Computed values

| formula | symmetry | system | functional | remark | result |
|---|---|---|---|---|---|
| alpha-alumina | No. 167 | Mg-Y pair (MgAl–YAl), global-minimum configuration found for each charge state | DD-r2SCAN | the supercell may bias an open shell's anisotropy; not checked against measurements | slope of the formation energy with tensile biaxial strain in the (001) plane (charge +1, Fermi level at the valence band top) -556 meV/%; slope of the formation energy with tensile strain under uniaxial stress along [100] (charge +1, Fermi level at the valence band top, minimum over orientations) -247 meV/%; slope of the formation energy with tensile strain under uniaxial stress along [100] (charge +1, Fermi level at the valence band top, maximum over orientations) -158 meV/% |
| cubic yttrium oxide | - | N-N pair (NO–NO), global-minimum configuration found for each charge state | DFT-r2SCAN | the supercell may bias an open shell's anisotropy; not checked against measurements | slope of the formation energy with tensile biaxial strain in the (001) plane (charge +2, Fermi level at the valence band top, minimum over orientations) -125 meV/%; slope of the formation energy with tensile biaxial strain in the (001) plane (charge +2, Fermi level at the valence band top, maximum over orientations) 41 meV/%; slope of the formation energy with tensile strain under uniaxial stress along [110] (charge +2, Fermi level at the valence band top, minimum over orientations) -50 meV/%; slope of the formation energy with tensile strain under uniaxial stress along [110] (charge +2, Fermi level at the valence band top, maximum over orientations) 51 meV/% |
| monoclinic hafnium oxide | No. 14 | In-Li pair (In_Hf–Li_i), global-minimum configuration found for each charge state | HSEsol | the supercell may bias an open shell's anisotropy; not checked against measurements | slope of the formation energy with tensile biaxial strain in the (001) plane (charge +1, Fermi level at the valence band top) -97 meV/%; slope of the formation energy with tensile strain under uniaxial stress along [100] (charge +1, Fermi level at the valence band top) -54 meV/% |
| beta-silicon nitride | - | C-Ti pair (CSi–TiSi), global-minimum configuration found for each charge state | DD-r2SCAN | the supercell may bias an open shell's anisotropy; not checked against measurements | slope of the formation energy with tensile biaxial strain in the (001) plane (charge +1, Fermi level at the valence band top) -156 meV/%; slope of the formation energy with tensile strain under uniaxial stress along [100] (charge +1, Fermi level at the valence band top, minimum over orientations) -152 meV/%; slope of the formation energy with tensile strain under uniaxial stress along [100] (charge +1, Fermi level at the valence band top, maximum over orientations) 89 meV/% |